First-principles data

SevenNet-l3i5 (machine-learned potential) run on Na4Ag2SbBi (Amm2) finished: energy of formation = -0.34 eV per atom
HSE12s run on LaOH (F-43m), (110) surface, 7.9 Å film finished: theoretical band gap = 4.28 eV
DFT-PBEsol run on PbCdSn2Se4 (P2/m), I substituting for Se (next to 1 Cd, 2 Pb and 3 Sn), 1 in 16 finished: theoretical gap between filled and empty levels = 0.000 eV
DFT (r2SCAN) run on In5Sn3 (P4/mmm, no. 123), Pb_Sn defect (site 1 of 2), 8.33% Pb finished: lattice constant a = 3.501 Å, lattice constant c = 17.58 Å, change in volume per atom = 0.939 %
hybrid DFT (HSE06) run on AlZn3 (P4/mmm, no. 123) (remark: doubtful: it includes the strain energy of another functional's geometry) finished: energy of formation = 0.05 eV per atom
optB86b-vdW run on Co2LaY (Amm2, no. 38), (010) slab, 8.0 Å film finished: work function = 3.15 eV
DFT (r2SCAN) run on Al3Ir (Pnma, no. 62), (010) slab, 11.5 Å film (remark: doubtful) finished: surface energy = 1.53 J/m²
TM run on C3O2Zr6 (C2/m, no. 12), V_Zr⁰ defect (site 2 of 2), 33-atom cell, from the pure elements (remark: doubtful: it includes the strain energy of another functional's geometry) finished: defect formation energy = 4.50 eV
hybrid DFT (HSE06) run on NaO (P6_3/mmc, no. 194) finished: theoretical band gap = 3.92 eV
DFT (r2SCAN) run on Mg2In3 (R-3m), (0001) surface, 12.2 Å film finished: surface energy = 0.57 J/m²
DFT (r2SCAN) run on La2MgNbO6 (R-3, no. 148), (11-20) slab, 5.7 Å film finished: mean distance to the nearest neighbour = 2.029 Å, distance between the film's outermost nuclei = 4.905 Å, shortest distance between two atoms = 1.884 Å
HSEsol run on CuIn2Pd5 (Pbam, no. 55), Pt_Cu defect, 1 in 4 finished: density of states within about 0.4 eV of the Fermi level = 0.292 states/eV per atom
DFT (r2SCAN) run on K5P2Rb (P3m1, no. 156), (11-20) slab, 8.5 Å film finished: ionization potential = 2.09 eV
optB86b-vdW run on MgCd3STe3 (P3m1), (11-20) surface, 11.1 Å film finished: theoretical smallest direct gap = 1.496 eV
r²SCAN+rVV10 run on Mg5Ta3Zr (Imm2, no. 44) (remark: doubtful: it includes the strain energy of another functional's geometry) finished: energy of formation = 0.14 eV per atom
hybrid DFT (HSE06) run on AlGa2Li3O6 (Cm, no. 8), V_O⁰ defect (site 2 of 4), 36-atom cell, from the pure elements finished: defect formation energy = 3.08 eV
hybrid DFT (HSE06) run on GaSe2Y (R-3m, no. 166) finished: lattice constant a = 4.112 Å, lattice constant c = 21.81 Å, density = 4.939 g/cm³, mean distance to the nearest neighbour = 2.931 Å, shortest distance between two atoms = 2.869 Å
DFT (r2SCAN) run on CoHfNbSi2 (C2/m, no. 12), (010) slab, 5.7 Å film finished: work function = 4.35 eV
DFT (r2SCAN) run on Ba2BiNbO6 (C2/m, no. 12) finished: energy of formation = -2.70 eV per atom
DFT-PBEsol run on GeTe4Ti, Te_Ti⁰ defect in a sheet, 36-atom cell (remark: doubtful) finished: ionization potential = 4.34 eV
SevenNet-l3i5 (machine-learned potential) run on BaZn2Bi2 (I4/mmm) finished: elastic constant C11 = 36.83 GPa, elastic constant C12 = 35.61 GPa, elastic constant C13 = 35.22 GPa, elastic constant C33 = 54.82 GPa, elastic constant C44 = 10.33 GPa
hybrid DFT (HSE06) run on Co2Sc3Si4 (C2/m, no. 12) finished: theoretical band gap = 0.00 eV
DFT-PBEsol run on As2BiSbY4 (P2/m, no. 10) finished: density of states within about 0.4 eV of the Fermi level = 0.194 states/eV per atom
hybrid DFT (HSE06) run on AlMoN2Ta2 (P2_1/m, no. 11), Zr_Ta defect (site 1 of 2), 1 in 8 finished: substitution energy = -1.47 eV
PBEsol+DMFT run on CoHfMnNb (F-43m, no. 216), (110) slab, 4.3 Å film finished: largest lasting moment of a d shell in the paramagnet = 1.823 μB, largest instantaneous moment of a d shell = 2.608 μB, mass enhancement of the quasiparticles = 2.388
DFT-PBEsol run on Fe3Li4NbO12 (P2, no. 3), Li_Fe⁰ defect (site 3 of 3), 40-atom cell, from the pure elements (remark: not the ground state) finished: defect formation energy = 4.55 eV
MACE-MPA-0+D3(BJ) (machine-learned potential) run on CdO7PbTa2 (Imma, no. 74) finished: energy of formation = -2.47 eV per atom
SevenNet-0 (machine-learned potential) run on CuGe4Ni2 (R-3m, no. 166) finished: shear modulus (Hill average) = 14.16 GPa, Young's modulus (Hill average) = 40.59 GPa, elastic constant C11 = 120.7 GPa, elastic constant C12 = 99.70 GPa, elastic constant C13 = 79.78 GPa, elastic constant C33 = 156.7 GPa
hybrid DFT (HSE06) run on In2NiY (Cmcm, no. 63), (001) slab, 10.9 Å film finished: theoretical band gap = 0.00 eV
DFT (r2SCAN) run on As3In4P (Pm, no. 6) finished: lattice constant a = 7.022 Å, lattice constant b = 4.271 Å, lattice constant c = 7.406 Å
DFT (r2SCAN) run on SnGe5Si8 (R3m), neutral H interstitial, 42-atom cell finished: largest shift of a host atom = 0.359 Å
DFT-PBEsol run on AgO8W2Y (C2/m, no. 12), V_W⁰ defect (6-fold site), 24-atom cell finished: theoretical gap between filled and empty levels = 0.174 eV